| Compound | Space group | System | Method | Remark | Substitution energy [eV] |
|---|---|---|---|---|---|
| TaWMoP$_{3}$ | No. 187 | Nb substitutional on Ta (Nb$_{Ta}$) (site 1 of 2), 1 in 6 | HSE06 | - | -0.26 |
| MgGeSn$_{2}$O$_{6}$ | No. 146 | Pb substitutional on Sn (Pb$_{Sn}$) (site 2 of 2), 1 in 8 | TPSS | doubtful: it includes the strain energy of another functional's geometry | 2.68 |
| Y$_{2}$Pd$_{3}$RhGe$_{4}$ | No. 21 | Co substitutional on Pd (Co$_{Pd}$) (4-fold site), 1 in 9 | HSE06 | - | 1.10 |
| Pd$_{2}$AgSe$_{4}$ | No. 141 | Cu substitutional on Ag (Cu$_{Ag}$), 1 in 4 | HSE06 | - | -0.18 |
| Ti$_{2}$TaNbC$_{4}$ | No. 47 | P substitutional on C (P$_{C}$) (next to 2 Ta and 4 Ti), 1 in 16 | SevenNet-0 (machine-learned potential) | - | 0.13 |
| Mg$_{3}$Pd$_{3}$In | No. 166 | Au substitutional on Pd (Au$_{Pd}$), 1 in 12 | HSE06 | - | 0.86 |
| ScAgGe | No. 187 | Al substitutional on Ge (Al$_{Ge}$), 1 in 12 | PBEsol | - | 0.25 |
| GeTe2 | I-42d | B substituting for Ge, 1 in 16 | LDA | doubtful: it includes the strain energy of another functional's geometry | 0.68 |
| In2Ga2AlAs5 | I-4m2 | Zn substituting for In, 1 in 6 | PET-MAD-S 1.6 (machine-learned potential) | - | 0.34 |
| Cu3Au-type PdCu$_{3}$ | - | Ta substitutional on Pd (Ta$_{Pd}$), 1 in 8 | SCAN+rVV10 | doubtful: it includes the strain energy of another functional's geometry | 1.41 |
| RhPtGa$_{4}$ | No. 123 | Pb substitutional on Ga (Pb$_{Ga}$), 1 in 16 | r2SCAN | - | 1.23 |
| dihafnium silicide | No. 140 | Sc substitutional on Hf (Sc$_{Hf}$), 1 in 16 | HSE06 | - | 0.41 |
| ZrPd$_{2}$O$_{6}$ | No. 162 | Pt substitutional on Pd (Pt$_{Pd}$), 1 in 6 | r2SCAN | - | -0.49 |
| CaSi3 | I4/mmm | Ti substituting for Ca (17-fold site), 1 in 16 | r2SCAN | - | 1.63 |
| Sr3Ga2GeSi | C2 | As substituting for Ge, 1 in 5 | r²SCAN+D3(BJ) | doubtful: it includes the strain energy of another functional's geometry | -0.75 |
| PdGeSe3 | C2/m | I substituting for Se (site 1 of 3), 1 in 18 | r²SCAN+rVV10 | - | 0.91 |
| LaCoAl | No. 57 | Pd substitutional on Co (Pd$_{Co}$), 1 in 8 | r2SCAN | - | -1.57 |
| CaNb$_{2}$Ru$_{3}$ | No. 123 | Ir substitutional on Ru (Ir$_{Ru}$) (14-fold site), 1 in 12 | HSE06 | - | 0.24 |
| Ga4Al3Sb7 | P1 | Si substituting for Al (site 1 of 2), 1 in 6 | r²SCAN+rVV10 | doubtful | 1.71 |
| Ni$_{3}$In | No. 221 | Sc substitutional on Ni (Sc$_{Ni}$), 1 in 24 | PET-OMat-S (machine-learned potential) | - | -0.98 |
| rutile GeO2 | P42/mnm | Ir substituting for Ge, 1 in 8 | optB88-vdW | - | 2.18 |
| Y$_{2}$CrMoCSi$_{2}$ | No. 8 | Mn substitutional on Cr (Mn$_{Cr}$), 1 in 4 | r²SCAN+rVV10 | doubtful: it includes the strain energy of another functional's geometry | -0.35 |
| YbHg | No. 221 | Lu substitutional on Yb (Lu$_{Yb}$), 1 in 16 | BEEF-vdW | doubtful: it includes the strain energy of another functional's geometry | 0.45 |
| Co$_{2}$AuSn$_{4}$ | No. 166 | Ni substitutional on Co (Ni$_{Co}$), 1 in 8 | SevenNet-0 (machine-learned potential) | - | -0.51 |
| IrGe$_{4}$ | No. 152 | Cr substitutional on Ge (Cr$_{Ge}$) (site 1 of 3), 1 in 24 | HSE06 | doubtful: it includes the strain energy of another functional's geometry | 0.14 |
| molybdenum mononitride | No. 194 | Zr substitutional on Mo (Zr$_{Mo}$) (site 1 of 2), 1 in 36 | PBEsol | doubtful | -2.20 |
| cubic perovskite rubidium magnesium trichloride | - | Cu substitutional on Mg (Cu$_{Mg}$), 1 in 7 | MACE-MPA-0 (machine-learned potential) | - | 4.45 |
| Hf$_{3}$Te$_{2}$ | No. 139 | In substitutional on Hf (In$_{Hf}$) (10-fold site), 1 in 15 | MACE-MPA-0 (machine-learned potential) | doubtful: it includes the strain energy of another functional's geometry | 0.80 |
| Ta$_{2}$Co | No. 140 | Fe substitutional on Co (Fe$_{Co}$), 1 in 8 | PBEsol | - | 0.34 |
| Sr$_{3}$TaAl$_{2}$O$_{9}$ | No. 164 | Ge substitutional on Al (Ge$_{Al}$), 1 in 6 | MACE-MPA-0 (machine-learned potential) | - | 1.57 |
| Sc$_{3}$Te$_{2}$S$_{2}$ | No. 2 | Br substitutional on S (Br$_{S}$), 1 in 10 | HSE06 | doubtful: it includes the strain energy of another functional's geometry | 1.60 |
| Mn$_{2}$FeSi | No. 139 | Bi substitutional on Si (Bi$_{Si}$), 1 in 8 | SOGGA | doubtful: it includes the strain energy of another functional's geometry | 4.14 |